A Zn atom (bonded to 4 O; 3.95 Å from the defect) at an O vacancy (charge 0; the missing O was bonded to 2 In and 1 Ga; nearest metals Ga at 1.6 Å, In at 1.8 Å, In at 2.4 Å, Ga at 3.4 Å and In at 3.6 Å) in amorphous InGaZnO4 of low density (4.75 g/cm³) was studied in r²SCAN (remark: not checked against measurements; a learned potential made the glass; with the core hole its sign may differ), where its initial-state Zn 1s core-level shift (CLS) from the mean Zn binding energy in the defect-free film equals -0.31 eV and its Zn 1s binding energy shift without final-state effects, relative to the same atom in the absence of the defect equals -0.11 eV.